DFT results

When an oxygen–oxygen defect pair (Oᵢ–Oᵢ) in Si (charge 0, Cs symmetry, local vibrational mode: the 2nd highest of 4, an asymmetric Si-O-Si stretch) is calculated with RPBE at r2SCAN's lattice, the harmonic frequency calculated in the 64-atom host supercell with one k-point is 937 cm⁻¹.

When a loss peak (mostly the O-H stretch of OH bonded to Si) in the infrared difference spectrum (after less before, reacting groups only, field normal to the surface, 20 cm-1 line width) of the step O-H* + Ru(EtCp)(dmpd) → O-Ru(EtCp)* + Hdmpd (dmpd = 2,4-dimethylpentadienyl) on α-cristobalite SiO₂(101) slab bearing 4.9 single silanols (≡Si-OH) per square nanometer of surface (cell area 1.6 nm²) is calculated with r2SCAN+rVV10 (remark: such values missed their lab check in r2SCAN+rVV10; the product may have lower forms), the harmonic vibrational wavenumber ν̃ is 3772 cm⁻¹.